Calculated properties

When Y,Ge-codoped polar orthorhombic (Pca2_1) HfO2 with Y on 12.5% and Ge on 6.25% of the cation sites and compensating vacancies on 3.12% of the O sites (zero stress, single Hf26Y4Ge2O62 SQS, single domain, axis 1 ∥ long axis, axis 3 ∥ P (fluorite reference)) is calculated with r2SCAN+rVV10, the clamped-ion elastic constant C33 is 438 GPa.